First-principles data

1. Ca$_{3}$Ir$_{4}$Si$_{4}$ in I-42m, no. 121, substitutional Cu impurity at the Ir site, 1 of 12 replaced: GGA-PBEsol energy of substitution 1.13 eV
2. B2 TiCo, substitutional Si impurity at the Co site, 1 of 16 replaced: GGA-PBEsol (remark: doubtful) energy of substitution -0.32 eV